compound & symmetry & system & method & remark & specific surface energy [J/m2] \\
\hline
CsCl-type ZnAu(110) surface & - & 13.5 Å thick & WC & doubtful: it includes the strain energy of another functional's geometry & 1.22 \\
InYN$_{2}$(100) surface & P4/nmm & 6.9 Å thick & DFT (PBE) & - & 1.58 \\